First-principles data

wurtzite SiGe (space group P63mc), +2.4% uniaxial strain along [11-20], other dimensions held by LDA → lowest zone-center optical phonon frequency (negative if imaginary) 71.37 cm⁻¹
GaIn$_2$LuO$_6$ (space group R3) by PBE (remark: without LO-TO splitting) → highest Γ-point phonon frequency 587 cm⁻¹
Bi$_4$N$_3$F$_3$ (space group C2/m) by PBE+rVV10L (remark: doubtful: it includes the strain energy of another functional's geometry) → ΔE$_f$ -0.64 eV/atom
Fe$_2$LaBaO$_6$ (space group Fm-3m) by PBEsol → D(E) averaged from about 0.2 eV below to about 0.2 eV above E$_F$ 0.333 states/eV per atom, near-E$_F$ spin polarization -50.16 %, maximum atom-resolved spin moment 2.633 Bohr magnetons
ordered Sn$_{0.5}$Ge$_{0.5}$Te (space group R-3m) by SevenNet-l3i5 (machine-learned potential) → volume per atom 30.0 Å³ per atom
Ni$_3$Pt$_3$GeSi$_2$ (space group P-6) by PET-OMat-S (machine-learned potential) → G$_H$ 54.51 GPa, polycrystalline Young's modulus (Hill) 149.3 GPa, C11 257.5 GPa, C12 161.0 GPa, C13 166.3 GPa, C33 224.4 GPa
Zn$_3$Hg$_2$S$_4$Se (space group R3m), lattice fixed to that of Cd$_2$Zn$_3$S$_4$Se by PBEsol → average distance from each atom to its closest neighbor 2.387 angstrom, mean bond length between the Hg site and its 4 nearest neighbours 2.506 angstrom
AuAgO$_2$ (space group P-3m1) by PBEsol+D3 (remark: doubtful: it includes the strain energy of another functional's geometry) → ΔE$_f$ 0.26 eV/atom
zinc-blende cadmium(II) sulfide (space group F-43m), +3% biaxial strain in (111), no Poisson relaxation by GW (G0W0 from PBE) → calculated direct gap E$_g$,dir 1.528 eV; vs measured: unstrained CdS (sphalerite, F-43m): band gap 2.4 eV
NiPdTe$_4$ (space group P2/m) by MS2 → D(E) averaged from about 0.2 eV below to about 0.2 eV above E$_F$ 0.471 states/eV per atom
GaAg$_6$Sb (space group Pmm2), [100] axis strained uniaxially by -2.25% by PBEsol → D(E) averaged from about 0.2 eV below to about 0.2 eV above E$_F$ 0.289 states/eV per atom, E(ε) − E(0) 2.191 meV per atom, σ (uniaxial, tension positive) -1.756 GPa
WTaAl6 (space group C2/m) by SCAN → D(E) averaged from about 0.2 eV below to about 0.2 eV above E$_F$ 0.384 states/eV per atom